Calculated properties

Q: What does the study of adsorption in HSE06+D4 (starting from r²SCAN's structures) give for a CuThSe(001) slab in P4/nmm?
A: The adsorption energy of H by HSE06+D4 is -0.51 eV.